Simulation summary

| Formula | Space group | System | Functional | Remark | Result | experiment |
|---|---|---|---|---|---|---|
| tungsten disulfide | - | two-dimensional crystal, uniaxial strain of +1% parallel to the shortest primitive vector | optB88-vdW | without LO-TO splitting | highest-frequency Γ mode without LO–TO splitting 420 cm⁻¹ | - |
| Li<sub>2</sub>HfWO<sub>6</sub> | No. 5 | under uniaxial strain of +0.8% in the [001] direction | PBE | - | maximum first-shell bond length around oxygen 2.157 Å; average lateral strain 0.029 % | - |
| B2 nickel beryllide | - | - | revTPSS | - | elastic constant C<sub>44</sub> 156.1 GPa; Poisson's ratio from the Hill-averaged bulk and shear moduli 0.274; longitudinal sound speed in the polycrystalline material 7.191 km/s; transverse elastic wave velocity in the polycrystal 4.015 km/s; Debye temperature from elastic wave velocities 649.5 K | - |
| Bi2Sb2P3Cl3 | Cm | - | PBEsol | - | crystal density 5.021 g/cm3; average nearest-neighbor distance 2.517 Å; lattice constant a 20.97 Å; b lattice parameter 3.780 Å; cell length c 7.274 Å; β angle of the conventional unit cell 99.03 deg | - |
| 8H-zinc sulfide | - | - | r2SCAN | - | harmonic mean of the directional hole effective masses 0.440 m₀ | ZnS (phase not stated): hole mass = 0.58 m_e (300 K, zincblende and wurtzite not distinguished) |
| TiPtS2Se2 | P2/m | - | HSEsol | - | calculated lowest direct bandgap 1.009 eV | - |
| L12 Pt<sub>3</sub>Ga | - | - | PBEsol | without LO-TO splitting | highest-frequency Γ mode without LO–TO splitting 198 cm⁻¹ | - |
| TiVO<sub>4</sub> | No. 65 | biaxial ε<sub>∥</sub> = -0.8%, (100) plane | PBE | - | magnetic moment 0.17 μB per atom | - |
| ordered Sn<sub>0.5</sub>Si<sub>0.5</sub>O<sub>2</sub> | No. 65 | - | GW (G₀W₀@PBE) | - | calculated lowest direct bandgap 4.409 eV | - |
| SnSi<sub>3</sub>CGe<sub>3</sub> | No. 8 | +3% (001) biaxial strain, out-of-plane dimension fixed | PBEsol | - | ΔE vs. the undeformed cell 21.72 meV atom⁻¹; avg. in-plane stress (+ = tension) 5.586 GPa | - |
| Ni<sub>2</sub>InAs | No. 31 | - | PET-OMat-S (machine-learned potential) | - | polycrystalline shear modulus in the Voigt-Reuss-Hill approximation 46.04 GPa; isotropic Young's modulus in the Voigt–Reuss–Hill (VRH) scheme 121.2 GPa; Poisson's ratio from the Hill-averaged bulk and shear moduli 0.316; longitudinal sound speed in the polycrystalline material 4.535 km/s; transverse elastic wave velocity in the polycrystal 2.351 km/s; Debye temperature from elastic wave velocities 315.5 K | - |
| SnGe<sub>2</sub>O<sub>6</sub> | No. 21 | at the lattice parameters of SnSi<sub>2</sub>O<sub>6</sub> | HSE06@PBE | - | calculated band gap E<sub>g</sub> 4.60 eV | - |
| ordered AlSe<sub>0.25</sub>S<sub>0.75</sub> | No. 156 | - | PBE+D3(BJ) | - | elastic constant C<sub>13</sub> 9.79 GPa; elastic constant C<sub>33</sub> 38.74 GPa; elastic constant C<sub>44</sub> 8.97 GPa; Poisson's ratio from the Hill-averaged bulk and shear moduli 0.250 | - |
| HfWO<sub>4</sub> | No. 7 | biaxial ε<sub>∥</sub> = +1%, (001) plane | PBE | - | average volume per atom 11.3 Å^3/atom | - |
| ZrSSe | - | sheet, on the lattice of PtSSe | HSE06 | doubtful | CBM depth below vacuum 4.99 eV | - |
| FeGe2 | Fmmm | +2% biaxial strain in the (110) plane, other dimensions held | PBEsol | - | average nearest-neighbor distance 2.528 Å; shortest Fe nearest-neighbour distance 2.490 Å; maximum first-shell bond length around iron 2.561 Å | - |